{"compound": "tetragonal Sn₂ZnCdAs₄", "space_group": "I4̄", "method": "r²SCAN+rVV10", "B/G": 2.04, "speed of sound (longitudinal) [km s⁻¹]": 4.24, "transverse sound velocity [km s⁻¹]": 2.31, "average sound velocity [km s⁻¹]": 2.58, "Debye temperature T_D [K]": 257, "lower limit of lattice thermal conductivity [W/(m·K)]": 0.56}
{"compound": "tetragonal InAu₃Sb₂", "space_group": "I4/mmm", "method": "r2SCAN meta-GGA", "plasma energy [eV]": 7.29, "rms band velocity at the Fermi level [×10⁵ m/s]": 11.2, "interconnect figure of merit ρλ [×10⁻¹⁶ Ω m²]": 11.1, "plasma frequency along the direction where it is lowest [eV]": 3.62, "maximum plasma frequency [eV]": 8.55, "product of bulk resistivity and mean free path (ρ_0λ) along the optimal axis [×10⁻¹⁶ Ω m²]": 8.26}
{"compound": "CaAg8In4", "space_group": "I4/mmm", "method": "r2SCAN meta-GGA", "V/N [Å³ per atom]": 20.5}
{"compound": "monoclinic ZrIn₂Br₂Cl₄", "space_group": "C2/m", "method": "r2SCAN meta-GGA", "r2SCAN gap without SOC [eV]": 2.48}
{"compound": "monoclinic GaRh₂La₄", "space_group": "Cc", "method": "r2SCAN meta-GGA", "minimum La–Rh interatomic distance [Å]": 2.69, "minimum Rh–Ga interatomic distance [Å]": 2.70}
{"compound": "tetragonal Bi₄Ba₈OF₂", "space_group": "I4/mmm", "method": "HSE06 hybrid DFT", "calculated lowest direct bandgap [eV]": 0.97, "calculated fundamental gap including spin–orbit effects [eV]": 0.38, "calculated minimum direct band gap with spin-orbit coupling [eV]": 0.38}
{"compound": "La2Pd3Ge3", "space_group": "Pmmn", "method": "r2SCAN meta-GGA", "DOS at E_F [per eV per atom]": 0.54}
{"compound": "monoclinic C₁₀H₆ClNO", "space_group": "P2₁/c", "method": "r²SCAN+rVV10", "principal EFG component V_zz at the O site [×10²¹ V/m²]": -17.9, "quadrupole asymmetry parameter for oxygen": 0.31, "magnitude of C_Q(O) [MHz]": 11.1, "highest ν_NQR(O) [MHz]": 3.27, "principal EFG component V_zz at the N site [×10²¹ V/m²]": -9.31, "quadrupole asymmetry parameter for nitrogen": 0.14}
{"compound": "monoclinic Zn₂Au₈Pd", "space_group": "C2/m", "method": "r2SCAN meta-GGA", "product of resistivity and electron mean free path along the least favourable axis [×10⁻¹⁶ Ω m²]": 10.9}
{"compound": "Rb2Hg2ThI6", "space_group": "C2/m", "method": "r²SCAN+rVV10", "E_form [eV per atom]": -1.18}
{"compound": "rhombohedral Ga₆InMg₁₂", "space_group": "R3̄", "method": "r2SCAN meta-GGA", "avg. Bader vol. (Mg) [Å³]": 8.6, "avg. Bader vol. (In) [Å³]": 55.5, "avg. Bader vol. (Ga) [Å³]": 37.0}
{"compound": "tetragonal CrBiGeO₆", "space_group": "P4₂nm", "method": "HSE06 hybrid DFT", "calculated lowest direct bandgap [eV]": 1.97, "calculated fundamental gap including spin–orbit effects [eV]": 1.86}